Within LDA, rs-Al₀.₆₇Sc₀.₃₃N doped with 8.33 cation% Si and 8.33 anion% C (0 GPa, Al₂₈Sc₁₆Si₄C₄N₄₄ quasirandom supercell, single configuration) (remark: the same calculation in r2SCAN+rVV10 missed its lab check) is found to have a total energy difference with respect to the wurtzite phase of 97.4 meV per formula unit. Within r2SCAN, B3-type AlN with cation-site occupancies of 25% Mg and 25% Zr (0 GPa, Al₂₄Mg₁₂Zr₁₂N₄₈ quasirandom supercell, single configuration) (remark: not checked against measurements) is found to have a total energy difference with respect to the wurtzite phase of 171.1 meV per formula unit. Within LDA, rock salt AlN with In on 12.5% of the cation sites and Gd on 12.5% of the cation sites (stress-free, one quasi-random Al36In6Gd6N48 cell) (remark: the same calculation in r2SCAN+rVV10 missed its lab check) is found to have a total energy difference with respect to the wurtzite phase of 352.9 meV per formula unit. Within PBEsol, rs-AlN doped with 8.33 cation% Si and 8.33 anion% C (0 GPa, Al₄₄Si₄C₄N₄₄ quasirandom supercell, single configuration) (remark: the same calculation in r2SCAN+rVV10 missed its lab check) is found to have a total energy difference with respect to the wurtzite phase of 293.0 meV per formula unit. Within r2SCAN+rVV10, halite-type ZnO with calcium replacing 41.7% of the host cations (0 GPa, Zn₂₈Ca₂₀O₄₈ quasirandom supercell, single configuration) (remark: this method missed its lab check) is found to have a total energy difference with respect to the wurtzite phase of -43.5 meV per formula unit. Within HSE06 on r2SCAN+rVV10 geometries, NaCl-type GaN with 4.17% Mg and 2.08% Ta substitution on the cation sublattice (0 GPa, Ga₄₅Mg₂TaN₄₈ quasirandom supercell, single configuration) (remark: the same calculation in r2SCAN+rVV10 missed its lab check) is found to have a total energy difference with respect to the wurtzite phase of 853.1 meV per formula unit. Within r2SCAN, NaCl-type AlN with 8.33% Sr and 8.33% Ti substitution on the cation sublattice (0 GPa, Al₄₀Sr₄Ti₄N₄₈ quasirandom supercell, single configuration) (remark: the same calculation in r2SCAN+rVV10 missed its lab check) is found to have a total energy difference with respect to the wurtzite phase of 419.3 meV per formula unit.